Simulation summary

Within RPBE-D3//r2SCAN+rVV10, CO₂ on aminated m-HfO₂(001) with 3.8 nm⁻² of bridging NH₂ and 3.8 nm⁻² of bridging OH (intact molecule, surface coverage 0.95 nm^-2) (remark: not checked against measurements; the surface is metastable, as it has a lower form; at best metastable, as a reacted form is lower in r2SCAN+rVV10) is found to have a binding energy to the surface (negative if bound) of 0.07 eV.

iPrOH adsorbed on GaN(0001), with NH2 on three in four of the top Ga atoms and NH3 on the rest (coverage 0.95 per nm², intact) was studied in r2SCAN+rVV10 (remark: not checked against measurements; the slab has an unscreened polarization field), where its binding energy to the surface (negative if bound) equals -0.52 eV.